Simulation summary

crystal; space group; case; method; remark; result
rhombohedral ordered PbSe0.5S0.5; R-3m; -; G0W0@r2SCAN, with spin-orbit coupling where it matters, averaged at 300 K, over all directions; -; mean hole mass by G0W0 0.099 mₑ
Ba3GaN3; P63/m; -; HSE06, on the structure from r2SCAN; -; electronic permittivity in HSE06 5.83
cubic ordered Mg0.25Cd0.75Se; P-43m; temperature: 300; r2SCAN+rVV10; -; "lattice thermal conductivity in its best direction at 300 K by the Boltzmann equation in r2SCAN 4.76 W/(m K); mean lattice thermal conductivity with one isotope of each element at 300 K by the Boltzmann equation in r2SCAN 4.82 W/(m K); share of the heat-carrying phonons' scattering that is by four-phonon collisions at 300 K by the Boltzmann equation in r2SCAN 25.0 %; free path beyond which half of the heat is carried at 300 K by the Boltzmann equation in r2SCAN 105.9 nm; lattice thermal conductivity along a at 300 K by the Boltzmann equation in r2SCAN 4.76 W/(m K); lattice thermal conductivity along b at 300 K by the Boltzmann equation in r2SCAN 4.76 W/(m K)"
orthorhombic Ga2InN3; Cmc2_1; -; Slack's formula on r2SCAN's elastic constants; -; lattice thermal conductivity at 300 K by Slack's formula 12.5 W/(m K)
MgZr5Ru6; P-3m1; (10-11) surface; r²SCAN; -; surface energy 2.46 J/m²
tetragonal FeO6TaTi; P4_2nm; -; r2SCAN+U; -; "density 6.44 g/cm³; energy above competing phases 15 meV/atom"
trigonal LuO4Y (11-20) surface; P3m1; -; r²SCAN; perhaps lowered by a distortion; surface energy 1.16 J/m²
tetragonal Bi3In5; I4/mcm; -; r2SCAN+rVV10; -; "density 8.85 g/cm³; energy above competing phases 54 meV/atom; cohesive energy 2.58 eV/atom; states at Fermi level 0.49 per eV per atom"
Co(NO3)2·2H2O; P21/c; -; r2SCAN+U+rVV10; -; volume 9.3 Å³ per atom
Ba2SrY2Cu2PtO10; C2/m; temperature: 300; HSE; -; "share of the heat-carrying phonons' scattering that is by four-phonon collisions at 300 K by the Boltzmann equation in HSE06 8.6 %; free path beyond which half of the heat is carried at 300 K by the Boltzmann equation in HSE06 14.0 nm"
monoclinic Na2O3Zn2; P2_1/c; -; r²SCAN; -; "lattice thermal conductivity along a at 300 K by the Boltzmann equation in r2SCAN 2.47 W/(m K); lattice thermal conductivity along b at 300 K by the Boltzmann equation in r2SCAN 1.97 W/(m K); lattice thermal conductivity along c at 300 K by the Boltzmann equation in r2SCAN 1.88 W/(m K); free path beyond which half of the heat is carried at 300 K by the Boltzmann equation in r2SCAN 3.1 nm; mean lattice thermal conductivity with one isotope of each element at 300 K by the Boltzmann equation in r2SCAN 2.15 W/(m K); share of the heat-carrying phonons' scattering that is by four-phonon collisions at 300 K by the Boltzmann equation in r2SCAN 23.6 %"
monoclinic Ca2Cl6Mg; C2/m; temperature: 300; r2SCAN+U+rVV10; -; lattice thermal conductivity along c at 300 K by the Boltzmann equation in r2SCAN+U 1.79 W/(m K)